Computed values

compound  symmetry  theory  remark  formation energy [eV per atom]
Y4As3Bi  No. 65  PET-OMat-S (machine-learned potential)  -  -1.4
HfZrCoSi2  I-4m2  HSE  doubtful: it includes the strain energy of another functional's geometry  -0.5